crystal	symmetry	theory	E_form [eV atom⁻¹]
Ba2CmSbO6	R-3	r²SCAN	-2.83
CmBN2	R-3c	r²SCAN	-1.48
Th2AmO6	P-3m1	r²SCAN	-3.80
Li2BaZrS4	I-42m	r²SCAN	-1.84
NpCu4Al8	I4/mmm	r²SCAN	-0.33
Fr3As2Br9	P-3m1	r²SCAN+rVV10	-1.22
Mg2Ag5Al	Pbam	r²SCAN	-0.14
HfV3C2As2	P3m1	r²SCAN	-0.71
BaLa2MgO5	Immm	r²SCAN	-3.31
C14H14N2O3	P-1	r²SCAN+rVV10	-0.21
SnGe5Te7	Cmc21	r²SCAN+rVV10	-0.05
CeEuAgTe2Se	Cmcm	r²SCAN+rVV10	-1.52
KZn2Br5	P21/m	r²SCAN+rVV10	-1.23
Y2AsSe	R-3m	r²SCAN	-1.98
Au8GaSb2	C2/m	r²SCAN	0.01
Sr3Fe2RhO9	P-3m1	r²SCAN+U	-2.14